hexagonal Mg14NiSn (P-6m2), V(Mg) (q = 0) (next to 10 Mg and 2 Sn), supercell size: 32 atoms by DFT (r2SCAN) => electronic density of states near the Fermi level (within about 0.4 eV) 0.373 states/eV per atom
orthorhombic Cu2GeS2Se (Imm2), Mg(Cu), 1 out of 10 by DFT (PBEsol) => electronic density of states near the Fermi level (within about 0.4 eV) 0.124 states/eV per atom
monoclinic Au2Ag8In(110) surface (C2/m), film thickness 7.9 Å by DFT (PBEsol) => work function Φ 4.4 eV
cubic MgTaRuIr(110) surface (F-43m), film thickness 6.6 Å by DFT (r2SCAN) => mean nearest-neighbor separation 2.628 angstrom, separation of the film's two opposite outermost atomic planes 5.393 angstrom, minimum distance between any two atoms 2.596 angstrom
TaMo3S4Se4 (Pm), sheet, 1 layer by HSE06+D3(BJ) => electronic density of states near the Fermi level (within about 0.2 eV) 0.178 states/eV per atom
tetragonal BaYF5 (P4/mmm), Gd(Y), 1 out of 4 by DFT (r2SCAN) => total magnetic moment per cell 7 Bohr magnetons, maximum spin magnetic moment on a single atom 6.752 Bohr magnetons
monoclinic PbN3Cl (P21/m), V(N) (q = 0) (site 1 of 3), supercell size: 40 atoms by DD-RSH-CAM => calculated widest band gap in the vicinity of the Fermi level 2.664 eV, calculated electronic gap between occupied and empty levels 1.665 eV, total magnetic moment per cell 1 Bohr magnetons, maximum spin magnetic moment on a single atom 0.197 Bohr magnetons
BaAu4As2, (100) film, thickness ≈ 12 Å, indices referred to the ordered cell, Cu substituted for the outermost Au by hybrid DFT (HSE06) => calculated VBM–CBM gap 0.0 eV
monoclinic Ni2Cu(100) surface (C2/c), film thickness 9.5 Å by PBEsol+DMFT => largest screened d-shell local moment in the paramagnetic phase 0.793 Bohr magnetons, largest equal-time local magnetic moment of any d shell 1.032 Bohr magnetons, quasiparticle mass enhancement 1/Z 5.830
CuGa2AsS2 (I-4m2), In substituting for Ga, 1 in 10 by LDA (VWN) => calculated electronic gap between occupied and empty levels 0.000 eV
tetragonal LaPdAuGe2(100) surface (P4/nmm), film thickness 8.8 Å by hybrid DFT (HSE06) => calculated VBM–CBM gap 0.0 eV
orthorhombic Fe3Ni4 (Immm) by DFT (PBEsol) (remark: without LO-TO splitting) => maximum zone-center phonon frequency (no LO-TO splitting) 297 1/cm